When hexagonal WC (tungsten carbide) (P-6m2) (WC-type structure, in biaxial tension in (0001), equal strains in the plane, free along its normal) is calculated with r²SCAN, the distance between the W-C neighbours that the load stretches most (at 10% biaxial strain) is 2.306 Å, the distance between the W-C neighbours that the load stretches most (at 12% biaxial strain) is 2.329 Å and the distance between the W-C neighbours that the load stretches most (at 14% biaxial strain) is 2.353 Å.